First-principles data

Within MACE-MPA-0+D3(BJ) (machine-learned potential), a two-dimensional structure of Hf4S4Se3Te is found to have an enthalpy of mixing from the two-dimensional end members HfSSe and HfSTe of the same structure type of 1.438 meV/atom.

Within PW91, a sheet of Hf4S4Te3Se (remark: doubtful: it includes the strain energy of another functional's geometry) is found to have an enthalpy of mixing from the two-dimensional end members HfSSe and HfSTe of the same structure type of 2.183 meV/atom.